Computed values

Q: What does PET-OMat-S (machine-learned potential) give for Ti4CuNi (P4/mmm)?
A: The bulk modulus is 127 GPa.

Task: estimate the DFT-PBEsol result for rhombohedral SrCa8Bi6 (R-3).
Answer: bulk modulus 24 GPa

Task: estimate the MACE-MPA-0 (machine-learned potential) result for orthorhombic Pd3Se2 (Cmcm).
Answer: bulk modulus 97 GPa

Task: estimate the PET-OMat-S (machine-learned potential) result for hexagonal MoRu2Co (P-6m2).
Answer: bulk modulus 227 GPa